## SrBa2Si6 (space group P-3m1)
GGA-PBEsol results
remark: without LO-TO splitting
highest Γ-point phonon frequency: 420 cm-1

## BiNaSSe (space group R3m)
AM05 results
remark: without LO-TO splitting
highest Γ-point phonon frequency: 223 cm-1